DFT results

r²SCAN + spin-orbit coupling run on La2AuAs2O in C2/m, #12 finished: VB spin splitting = 0.00 meV, valence-band spin-splitting strength α_v = 0.00 eV Å, spin-orbit-induced spin splitting in the conduction band = 0.00 meV, k-linear conduction-band spin-splitting coefficient = 0.00 eV Å
r²SCAN + spin-orbit coupling run on Ba3Ac2UAs6 in C2/m, #12 finished: VB spin splitting = 0.00 meV, valence-band spin-splitting strength α_v = 0.00 eV Å, spin-orbit-induced spin splitting in the conduction band = 0.00 meV, k-linear conduction-band spin-splitting coefficient = 0.00 eV Å
r²SCAN + spin-orbit coupling run on vacancy-ordered double perovskite Cs2PtBr6 finished: VB spin splitting = 0.00 meV, valence-band spin-splitting strength α_v = 0.00 eV Å, spin-orbit-induced spin splitting in the conduction band = 0.00 meV, k-linear conduction-band spin-splitting coefficient = 0.00 eV Å
r²SCAN + spin-orbit coupling run on SrLaAgTeSe2 in Cmcm, #63 finished: VB spin splitting = 0.00 meV, valence-band spin-splitting strength α_v = 0.00 eV Å, spin-orbit-induced spin splitting in the conduction band = 0.00 meV, k-linear conduction-band spin-splitting coefficient = 0.00 eV Å
r²SCAN + spin-orbit coupling run on Sr2BiIn3O8 in R3m, #160 finished: VB spin splitting = 1 meV, spin-orbit-induced spin splitting in the conduction band = 140 meV, k-linear conduction-band spin-splitting coefficient = 0.84 eV Å
r²SCAN + spin-orbit coupling run on CsKCeS3 in C2/c, #15 finished: VB spin splitting = 0.00 meV, valence-band spin-splitting strength α_v = 0.00 eV Å, spin-orbit-induced spin splitting in the conduction band = 0.00 meV, k-linear conduction-band spin-splitting coefficient = 0.00 eV Å
r²SCAN + spin-orbit coupling run on CsRb2Br3 in Immm, #71 finished: VB spin splitting = 0.00 meV, valence-band spin-splitting strength α_v = 0.00 eV Å, spin-orbit-induced spin splitting in the conduction band = 0.00 meV, k-linear conduction-band spin-splitting coefficient = 0.00 eV Å
r²SCAN + spin-orbit coupling run on C4HF3N2O in P21/c, #14 finished: VB spin splitting = 0.00 meV, valence-band spin-splitting strength α_v = 0.00 eV Å, spin-orbit-induced spin splitting in the conduction band = 0.00 meV, k-linear conduction-band spin-splitting coefficient = 0.00 eV Å